Calculated properties

With r²SCAN, we obtain for the point defect Hᵢ in intermetallic Ca₂Pd₂Cd (Immm) an Eb of one added H atom of 0.26 eV, a ΔV on adding one H atom of 6.9 Å3 and a net cell magnetic moment change ΔM for one added H atom of 0.00 μ_B.
With GGA-PBE, we obtain for BaCa₃Sb₂ (barium calcium antimonide) (P4/nmm) a total magnetic moment per atom of 0.0 Bohr magnetons per atom.
With r2SCAN+rVV10, we obtain for CuInTe₂ (copper indium telluride) (I-42d) a theoretical density of 6.04 g/cc, a formation energy ΔEcp relative to the most competing phases of -27 meV atom⁻¹ and a cohesion energy of 3.28 eV/atom. Experiment gives it a density of 6.02 g/cm³ (chalcopyrite) and a cohesive energy of 2.78 eV per atom (mass spectrometry).
Calculations on Cu₃Mg₂O₆Sb (C2/m) with the study of doping limits (r2SCAN, against HSE06's band edges) yield a p-type doping limit relative to the valence band maximum of -0.95 eV and an n-type pinning energy below the CBM of 0.31 eV.
Calculations on interstitial H in tetragonal CsPb2Cl5 (I4/mcm) with r2SCAN, against HSE06's band edges yield a depth of the hydrogen interstitial donor level below the conduction band edge of 1.87 eV, an EA − EV of 2.96 eV and a deepest defect level measured from the nearest band edge of 1.87 eV.
Calculations on the NV⁻ center in diamond with 2.4% ¹³C under (+0.5, +0.5, 0)% strain with our DFT code (PBE, 216 sites) and PyCCE yield an a_iso(¹³C) at C1 of 117 MHz, a mean number of nuclear memory spins per centre of 0.847 and an inhomogeneous spin coherence time of 0.587 µs.
Calculations on delafossite CuO₂Y (R-3m) with r²SCAN yield a total magnetic moment per atom of 0.0 Bohr magnetons per atom.
Calculations on SnMe3(NEt2), 250 °C with B3LYP-D3(BJ) saddle energies with OrbMol vibrations in transition-state theory yield a log10 of the selectivity ratio in favor of oxide of 8.70.
Calculations on intermetallic NdMgSn (Pnma) with r²SCAN yield an atomic volume of 27 Å³/atom.
With r²SCAN, we obtain for Rb₂CdO₂ (rubidium cadmium oxide) (Pbcn) a total magnetic moment per atom of 0.0 Bohr magnetons per atom.
With HSE, we obtain for hexagonal yttrium oxysulfide (P-3m1) a theoretical minimum direct band gap of 4.37 eV and a theoretical density of 4.92 g/cc. Experimentally, it has a density of 4.86 g/cm³ (trigonal, 293 K).
Calculations on AgIn₂I₃ (silver indium iodide) (R-3) with r2SCAN+rVV10 yield a theoretical density of 5.89 g/cc, a formation energy ΔEcp relative to the most competing phases of 40 meV atom⁻¹ and a cohesion energy of 2.57 eV/atom.
With BEEF-vdW, we obtain for Th2Ru2Al (C2/c) an atomic volume of 22 Å³/atom.
Calculations on a (11-21)-oriented surface of LaRh₃B₂ (lanthanum rhodium boride) (P6/mmm) with GGA-PBE yield a surface energy of 1.5 J m⁻².
With r²SCAN, we obtain for PbPtS₃ (lead platinum sulfide) (Pnma) an atomic volume of 21 Å³/atom.
With VASP (RPBE), we obtain for a layer of Pd₃Au on the (111) face of palladium (strain −2%, temperature 60 °C) an εd of -1.61 eV, a minimum energy change for swapping with a second-layer atom of 0.42 eV, an adsorption energy (ΔE_ads) for CO of -1.49 eV and a θ_CO of 0.50 ML.
Calculations on NaCuO2 (Cmcm) (face: (0 1 0)) with a learned potential, on slabs that it relaxed and DFT didn't yield a mean surface energy γ of the equilibrium morphology (slabs relaxed by ML force field, not by DFT) of 0.73 J m⁻², a Wulff area fraction of the main facet family from slabs relaxed with a machine-learning potential but not with DFT of 72 %, a Wulff shape flatness (MLIP-relaxed slabs, no DFT relaxation) of 1.54, an equilibrium crystal shape (ECS) elongation from MLFF-relaxed slabs without DFT relaxation of 1.76, an equilibrium morphology sphericity (slabs optimised by ML potential, not by DFT) of 0.78 and a relative area of the {010} form in the equilibrium morphology (slabs optimised with a machine-learning force field, not by DFT) of 0.0 %.
With GGA-PBE, we obtain for the (110) surface of L12 ZrIr3 (Pm-3m) a surface energy of 2.6 J m⁻².
Calculations on Li2GeO3 (Cmc21) with PBE0 yield a formation energy of -2.0 eV/atom.
Calculations on Ca2Pd2Ag (Immm) with r²SCAN yield an atomic volume of 22 Å³/atom.
Calculations on RbLaPt4 (Pmma) with r2SCAN+rVV10 yield a total magnetic moment per atom of 0.0 Bohr magnetons per atom.
Calculations on TlBiCl6 (C2) with HSE yield a theoretical minimum direct band gap of 3.15 eV.
Calculations on cesium silver antimony bromide double perovskite with HSE yield a theoretical electronic band gap of 1.5 eV. When it is measured, the band gap is 1.64 eV (double perovskite, indirect).
With HSE, we obtain for I₂TeTh (C2/m) a theoretical electronic band gap of 1.6 eV.